Simulation summary

NiRh3Al8 in Pm-3m / PBEsol+DMFT / highest long-lived on-site d-electron moment in the paramagnetic (PM) phase: 0.039 Bohr magnetons / instantaneous d-shell moment (maximum over sites): 1.057 Bohr magnetons / mass enhancement m*/m: 1.036
TiPt₂Al in Fm3̄m / PBEsol+DMFT / highest long-lived on-site d-electron moment in the paramagnetic (PM) phase: 0.165 Bohr magnetons / instantaneous d-shell moment (maximum over sites): 1.542 Bohr magnetons / mass enhancement m*/m: 1.112
Pt8NiPd in P4/m, +1.6% biaxial strain in the (001) plane / PBEsol+DMFT / highest long-lived on-site d-electron moment in the paramagnetic (PM) phase: 0.535 Bohr magnetons / instantaneous d-shell moment (maximum over sites): 1.054 Bohr magnetons / mass enhancement m*/m: 1.215
ordered Hf₀.₅Zr₀.₅MoSi in I4mm / PBEsol+DMFT / highest long-lived on-site d-electron moment in the paramagnetic (PM) phase: 0.083 Bohr magnetons / instantaneous d-shell moment (maximum over sites): 1.719 Bohr magnetons / mass enhancement m*/m: 1.057